{"formula": "PSi7", "sg": "R-3m, no. 166", "case": "well-separated dopants", "xc": "DFT (PBEsol)", "interaction energy of the pair (negative for attraction) [eV]": 0.045}
{"formula": "CsCl-type AgMg", "xc": "EAM (force field)", "elastic constant C11 [GPa]": 72.97, "elastic constant C12 [GPa]": 76.48, "elastic constant C44 [GPa]": 50.65, "experiment": "C11 87.2 GPa (beta', single crystal, 77 K), C12 56.35 GPa (beta', single crystal, 300 K), C44 48 GPa (B2, single crystal, 298 K)"}